Compound  Space group  System  Functional  Energy relative to the unstrained structure [meV/atom]  Average in-plane stress (tensile positive) [GPa]
Au2Cu3Pd3  #65  -1% biaxial strain in the (001) plane  EAM (force field)  1.083  -1.241